Computed values

alpha-YAl3; DFT (r2SCAN); surface energy of the lowest termination of the easiest face 1.16 J/m²; work function of the lowest termination of the easiest face 3.31 eV
TaSb3O8 (#7); hybrid DFT (HSE06); calculated band gap 3.5 eV
CaScPd2 (P4/mmm); DFT (r2SCAN); bulk modulus 79 GPa
Sr2PtCu (#11); DFT (r2SCAN); density 6.65 g/cm³; energy above competing phases 2 meV/atom; cohesive energy 3.83 eV/atom; states at Fermi level 0.36 per eV per atom
MnFe6Ga6 (R-3m); DFT (r2SCAN); net magnetic moment 1.5 μB per atom
Ta3Al(110) slab (#63); DFT (r2SCAN); work function 4.2 eV
AgCd2GaS4 (Pmn21); DFT (r2SCAN); shear modulus 19 GPa; Young's modulus 51 GPa
LaAuBi2 (P4/nmm); DFT (r2SCAN); net magnetic moment 0.0 μB per atom